First-principles data

Task: estimate the RPBE at r2SCAN's lattice result for a Hf–B defect pair (HfAl–BAl) in 2H-aluminium nitride (C1 geometry, q = +1).
Answer: mean B–N distance (defect B to 4 N neighbours) 1.661 Å